{"formula": "BaMg(CO3)2", "sg": "R-3c", "case": "Li on Mg's site", "xc": "DD-RSH-CAM", "remark": "further charges may be stable", "transition level above valence band (0/-1) [eV]": 2.04, "transition level below conduction band (0/-1) [eV]": 7.03}